Compound & Case & Theory & Remark & Result \\
\hline
Pca2_1 Hf0.5Zr0.5O2(001) ferroelectric capacitor with Ta(001) electrodes under short-circuit boundary conditions & MFM stack with abrupt interfaces, single-domain ordered-alloy FE of 8 cation layers, BCC tantalum strained to the FE lattice, P counted from nonpolar cubic fluorite & PBEsol with a finer k-mesh on r2SCAN+rVV10 geometries & the same calculation in r2SCAN+rVV10 missed its lab check; includes any change in the interface's bonding & change in electron Schottky barrier height on polarization reversal (P away from minus toward the electrode) 0.25 eV \\
short-circuited Re(0001)/wurtzite ZnO(0001)/Re(0001) capacitor & 8 cation planes thick, hcp Re strained to fit the film, single domain & LDA on r2SCAN+rVV10 geometries & the same calculation in r2SCAN+rVV10 missed its lab check; an interface reacted; a band edge is near the Fermi level in r2SCAN+rVV10, so carriers may spill into the film; includes any change in the interface's bonding & change in electron Schottky barrier height on polarization reversal (P away from minus toward the electrode) -0.69 eV \\
a shorted capacitor of polar (Pca21) Hf0.5Zr0.5O2 (001) between W(110) electrodes & 8 cation planes thick, ordered alloy, bcc W strained to fit the film, single domain, polarization counted from cubic fluorite, with Ge in place of all the outermost cations at its top interface, at the bottom electrode & PBEsol with a finer k-mesh on r2SCAN+rVV10 geometries & the same calculation in r2SCAN+rVV10 missed its lab check; an interface reacted; includes any change in the interface's bonding & change in electron Schottky barrier height on polarization reversal (P away from minus toward the electrode) -0.52 eV \\
short-circuited TiB2(0001)/Ga0.67Sc0.33N(0001)/TiB2(0001) capacitor with a wurtzite film and B-terminated electrodes & 8 cation monolayers, ordered supercell with zigzag chains of the less abundant cation, AlB2-type TiB2 strained to match the film in-plane, single-domain & PBEsol with a finer k-mesh on r2SCAN+rVV10 geometries & the same calculation in r2SCAN+rVV10 missed its lab check; the electrode is strained by up to 5.3%; an electrode reconstructed; an interface reacted; includes any change in the interface's bonding & change in electron Schottky barrier height on polarization reversal (P away from minus toward the electrode) -0.80 eV \\
Pca2_1 Hf0.5Zr0.5O2(111) ferroelectric capacitor with Ir(111) electrodes under short-circuit boundary conditions & 6 cation planes thick, ordered alloy, fcc Ir strained to fit the film, abrupt single-domain model, polarization counted from cubic fluorite, with 1/2 H added for each outermost cation at its top interface, at the top electrode & r2SCAN+rVV10 & this method missed its lab check; includes any change in the interface's bonding & change in electron Schottky barrier height on polarization reversal (P away from minus toward the electrode) 0.19 eV; λ_eff of the electrode/film interface 0.026 Å \\
short-circuited W(110)/Pca2_1-HfO2(001)/W(110) heterostructure & 8 cation planes thick, bcc W strained to fit the film, abrupt single-domain model, polarization counted from cubic fluorite, with 1/2 O added for each outermost cation at its top interface, at the top electrode & RPBE on r2SCAN+rVV10 geometries & the same calculation in r2SCAN+rVV10 missed its lab check; includes any change in the interface's bonding & change in electron Schottky barrier height on polarization reversal (P away from minus toward the electrode) -0.14 eV \\
a shorted capacitor of polar (Pca21) Hf0.5Zr0.5O2 (111) between Pt(111) electrodes & 6 cation planes thick, ordered alloy, fcc Pt strained to fit the film, abrupt single-domain model, polarization counted from cubic fluorite, with Nb in place of all the outermost cations and 1/2 O added for each outermost cation at its top interface, at the top electrode & PBEsol on r2SCAN+rVV10 geometries & the same calculation in r2SCAN+rVV10 missed its lab check; an electrode reconstructed; rough, as the potential in the film isn't linear; includes any change in the interface's bonding & change in electron Schottky barrier height on polarization reversal (P away from minus toward the electrode) 0.04 eV \\
shorted ferroelectric capacitor with P4mm BaTiO3(001) meeting the terminal Ru plane of RuAl(001) at both interfaces & single-domain BaO-terminated slab, 17 cation layers thick, CsCl-type RuAl constrained to the slab's in-plane lattice, abrupt contacts & r2SCAN+rVV10 & this method missed its lab check; the electrode is strained by up to 5.9%; carriers spilled into the film in r2SCAN+rVV10, so barriers and fields reflect a pinned band edge, not the interface; electrons in the film probably pin an interface's barrier; includes any change in the interface's bonding & change in electron Schottky barrier height on polarization reversal (P away from minus toward the electrode) 0.21 eV \\
wurtzite GaN (0001) film sandwiched between short-circuited LaO-terminated LaNiO3(001) electrodes & single domain, 8 cation planes thick, cubic perovskite LaNiO3 strained to the film's lattice & PBEsol on r2SCAN+rVV10 geometries & the same calculation in r2SCAN+rVV10 missed its lab check; an electrode reconstructed; an interface reacted; includes any change in the interface's bonding & change in electron Schottky barrier height on polarization reversal (P away from minus toward the electrode) 0.89 eV \\
short-circuited Ru(0001)/Pca2_1-HfO2(111)/Ru(0001) heterostructure & 6 cation planes thick, hcp Ru strained to fit the film, abrupt single-domain model, polarization counted from cubic fluorite, with 1/2 O added for each outermost cation at its top interface, at the top electrode & PBEsol on r2SCAN+rVV10 geometries & the same calculation in r2SCAN+rVV10 missed its lab check; includes any change in the interface's bonding & change in electron Schottky barrier height on polarization reversal (P away from minus toward the electrode) -0.11 eV \\
Pca2_1 Hf0.5Zr0.5O2(111) ferroelectric capacitor with Rh(111) electrodes under short-circuit boundary conditions & 6 cation planes thick, ordered alloy, fcc Rh strained to fit the film, abrupt single-domain model, polarization counted from cubic fluorite, with 1/2 F added for each outermost cation at its top interface, at the top electrode & PBEsol on r2SCAN+rVV10 geometries & the same calculation in r2SCAN+rVV10 missed its lab check; rough, as the potential in the film isn't linear; includes any change in the interface's bonding & change in electron Schottky barrier height on polarization reversal (P away from minus toward the electrode) -0.35 eV \\
Pca2_1 HfO2(111) ferroelectric capacitor with Au(111) electrodes under short-circuit boundary conditions & 6 cation layers thick, fcc Au strained to match the film, abrupt interfaces, single domain, polarization referenced to cubic fluorite & LDA on r2SCAN+rVV10 geometries & the same calculation in r2SCAN+rVV10 missed its lab check; the electrode is strained by up to 7.7%; an electrode reconstructed; includes any change in the interface's bonding & change in electron Schottky barrier height on polarization reversal (P away from minus toward the electrode) 0.51 eV \\
shorted ferroelectric capacitor with P4mm PbZr0.5Ti0.5O3(001) meeting the terminal Rh plane of RhAl(001) at both interfaces & 16 cation planes thick, ending in (Zr,Ti)O2 below and PbO above, ordered alloy, CsCl-type RhAl strained to fit the film, abrupt single-domain model, at the bottom electrode & PBEsol with a finer k-mesh on r2SCAN+rVV10 geometries & the same calculation in r2SCAN+rVV10 missed its lab check; the electrode is strained by up to 5.2%; a band edge is near the Fermi level in r2SCAN+rVV10, so carriers may spill into the film; includes any change in the interface's bonding & change in electron Schottky barrier height on polarization reversal (P away from minus toward the electrode) 1.43 eV \\
short-circuited Ru(0001)/Pca2_1-Hf0.5Zr0.5O2(111)/Ru(0001) heterostructure & 6 cation planes thick, ordered alloy, hcp Ru strained to fit the film, abrupt single-domain model, polarization counted from cubic fluorite, with Pt in place of the metal of the electrode's first plane at its top interface, at the bottom electrode & r2SCAN+rVV10 & this method missed its lab check; includes any change in the interface's bonding & change in electron Schottky barrier height on polarization reversal (P away from minus toward the electrode) -0.23 eV; λ_eff of the electrode/film interface -0.032 Å \\
Pt(111)/w-Al0.67Sc0.33N(0001)/Pt(111) capacitor in short circuit & 8 cation planes thick, ordered alloy with zigzag chains of the rarer cation, fcc Pt strained to fit the film, abrupt single-domain model, with Mo in place of the metal of the electrode's first plane at its top interface, at the bottom electrode & spin-polarized r2SCAN+rVV10 on geometries relaxed without spin & the same calculation in r2SCAN+rVV10 missed its lab check; an electrode reconstructed; includes any change in the interface's bonding & change in electron Schottky barrier height on polarization reversal (P away from minus toward the electrode) -0.47 eV \\
short-circuited Ru(0001)/wurtzite AlN(0001)/Ru(0001) capacitor & 8 cation planes thick, hcp Ru strained to fit the film, abrupt single-domain model, with 1 N added for each outermost cation at its top interface, at the bottom electrode & LDA on r2SCAN+rVV10 geometries & the same calculation in r2SCAN+rVV10 missed its lab check; includes any change in the interface's bonding & change in electron Schottky barrier height on polarization reversal (P away from minus toward the electrode) -0.09 eV \\